Calculated properties

cubic TiW2 (Fd-3m)
functional: LDA
density of states within about 0.4 eV of the Fermi level: 0.551 states/eV per atom

V-phase Sc2AlSi2, (100) slab, 13.1-Å-thick slab
functional: r2SCAN
surface energy: 1.53 J/m2

tetragonal TiNbV (P4/nmm), (110) slab, 8.9-Å-thick slab
functional: HSE12s
calculated band gap: 0.00 eV

RuH (Fm-3m)
functional: LDA
density of states within about 0.4 eV of the Fermi level: 0.603 states/eV per atom

Zn2SiO4-V (Imma), As substituting for O (site 1 of 4), 1 in 16
functional: HSE06
substitution energy: 7.51 eV

monoclinic Al2S3 (C2/m)
functional: r2SCAN
lattice constant a: 15.36 Å
lattice constant b: 3.607 Å
lattice constant c: 6.985 Å

Ti3MoCo2, (101)-cut slab, ~9 Å slab cut parallel to the {310} planes of the cubic parent structure
functional: PBEsol
density of states within about 0.2 eV of the Fermi level: 1.106 states/eV per atom

tetragonal ThRh2B2C (I4/mmm), (100) slab, 5.8-Å-thick slab
functional: MS-B86bl
remark: doubtful: it includes the strain energy of another functional's geometry
surface energy: 2.28 J/m2